At the HSE level, a Mg_{Si}-Si_{C} pair in 4H-SiC (on the quasi-cubic site of C and the quasi-cubic site of Si, net spin 1 μB at charge +1 and 0 μB at charge 0, in a metastable form at charge +1) (remark: one charge is never the lowest (negative U); such barriers missed their lab check, and real ones can be far lower) shows a nonradiative hole capture barrier in the Marcus approximation, charge state 0 before capture of 0.00 eV.
At the HISS level, Va_{Ca} in cubic CaF2 (net spin 0 μB at charge 0 and 1 μB at charge -1) (remark: a lower electronic state was found; other motions may carry the capture; one vibration describes it poorly; such barriers missed their lab check, and real ones can be far lower) shows a Marcus activation energy for electron capture by the defect in charge state 0 of 0.61 eV.
At the r²SCAN level, a Zn_{Ga}-Va_{As} pair in GaAs (net spin 0 μB at charge 0 and 1 μB at charge -1, in a metastable form at charge 0) (remark: one charge is never the lowest (negative U); other motions may carry the capture; such barriers missed their lab check, and real ones can be far lower) shows a nonradiative hole capture barrier in the Marcus approximation, charge state -1 before capture of 0.10 eV.
According to HSE, a vacancy of Ge in α-quartz GeO2 (P3121) (net spin 0 μB at charge -2 and 1 μB at charge -3, in a metastable form at charge -2) (remark: a lower electronic state was found; one charge is never the lowest (negative U); an unsure charge correction; one vibration describes it poorly; from an extrapolated curve; such barriers missed their lab check, and real ones can be far lower) has a Marcus activation energy for electron capture by the defect in charge state -2 of 0.69 eV and a nonradiative hole capture barrier in the Marcus approximation, charge state -3 before capture of 0.05 eV.
At the DD-r2SCAN level, W on Hf's site next to interstitial H in HfZrO4 (Pc) (net spin 2 μB at charge +1 and 1 μB at charge 0, in a metastable form at charge 0) (remark: a lower electronic state was found; such barriers missed their lab check, and real ones can be far lower) shows a Marcus activation energy for electron capture by the defect in charge state +1 of 0.00 eV.
At the HSE level, interstitial C in monoclinic ZrO2 (P21/c) (net spin 1 μB at charge +1 and 0 μB at charge 0) (remark: one charge is never the lowest (negative U); the host also self-traps holes; such barriers missed their lab check, and real ones can be far lower) shows a nonradiative hole capture barrier in the Marcus approximation, charge state 0 before capture of 0.95 eV.
According to HISS, an Al_{Ga}-Va_{Ga} pair in GaN (net spin 3 μB at charge 0 and 2 μB at charge -1) (remark: the spin is unsure; such barriers missed their lab check, and real ones can be far lower) has a Marcus activation energy for electron capture by the defect in charge state 0 of 0.83 eV and a nonradiative hole capture barrier in the Marcus approximation, charge state -1 before capture of 0.44 eV.
At the HSE level, Se_{O} in beta-Ga2O3 (on the O site with 3 Ga neighbours at a mean 1.91 Å, net spin 1 μB at charge +1 and 0 μB at charge 0) (remark: one charge is never the lowest (negative U); the host also self-traps holes; such barriers missed their lab check, and real ones can be far lower) shows a nonradiative hole capture barrier in the Marcus approximation, charge state 0 before capture of 0.04 eV.
At the HSE level, Sb on Y's site in cubic Y2O3 (Ia-3) (on the Y site with 6 O neighbours at a mean 2.28 Å, net spin 1 μB at charge -1 and 0 μB at charge -2) (remark: one charge is never the lowest (negative U); the host also self-traps holes; such barriers missed their lab check, and real ones can be far lower) shows a nonradiative hole capture barrier in the Marcus approximation, charge state -2 before capture of 2.11 eV.
According to DD-r2SCAN, a Sc_{Al}-H_{i} pair in AlN (net spin 0 μB at charge +1 and 1 μB at charge 0, in a metastable form at charge 0) (remark: one charge is never the lowest (negative U); such barriers missed their lab check, and real ones can be far lower) has a Marcus activation energy for electron capture by the defect in charge state +1 of 0.01 eV.
According to r²SCAN, Te on O's site in α-Al2O3 (R-3c) (net spin 1 μB at charge -1 and 0 μB at charge -2) (remark: one charge is never the lowest (negative U); from an extrapolated curve; such barriers missed their lab check, and real ones can be far lower) has a Marcus activation energy for electron capture by the defect in charge state -1 of 0.34 eV.
At the HSE level, an Al_{Si}-Sn_{Si} pair in alpha-quartz SiO2 (net spin 1 μB at charge 0 and 0 μB at charge -1) (remark: the pair isn't bound at some charges; such barriers missed their lab check, and real ones can be far lower) shows a nonradiative hole capture barrier in the Marcus approximation, charge state -1 before capture of 0.04 eV.
At the DD-r2SCAN level, a Ba_{Hf}-H_{i} pair in m-HfO2 (net spin 1 μB at charge -2 and 0 μB at charge -3) (remark: one charge is never the lowest (negative U); such barriers missed their lab check, and real ones can be far lower) shows a Marcus activation energy for electron capture by the defect in charge state -2 of 0.45 eV.
At the DD-r2SCAN level, a S_{Ge}-Va_{Ge} pair in Ge (net spin 1 μB at charge -1 and 0 μB at charge -2) (remark: less sure for a partly filled level; depends on the cell's size; such barriers missed their lab check, and real ones can be far lower) shows a Marcus activation energy for electron capture by the defect in charge state -1 of 0.21 eV.
According to HISS, a C_{Si}-Ti_{Si} pair in beta-Si3N4 (net spin 1 μB at charge -1 and 0 μB at charge -2, in a metastable form at charge -1) (remark: the spin is unsure; a lower electronic state was found; the carrier changes its orbital on the way; one vibration describes it poorly; such barriers missed their lab check, and real ones can be far lower) has a Marcus activation energy for electron capture by the defect in charge state -1 of 0.03 eV and a nonradiative hole capture barrier in the Marcus approximation, charge state -2 before capture of 0.60 eV.
At the DD-r2SCAN level, a vacancy of Ga in zinc-blende GaP (F-43m) (net spin 2 μB at charge -1 and 1 μB at charge -2) (remark: the carrier changes its orbital on the way; such barriers missed their lab check, and real ones can be far lower) shows a Marcus activation energy for electron capture by the defect in charge state -1 of 1.88 eV and a nonradiative hole capture barrier in the Marcus approximation, charge state -2 before capture of 0.54 eV.
According to DD-r2SCAN, Co_{B} in c-BN (net spin 1 μB at charge +1 and 2 μB at charge 0) (remark: such barriers missed their lab check, and real ones can be far lower) has a nonradiative hole capture barrier in the Marcus approximation, charge state 0 before capture of 0.25 eV.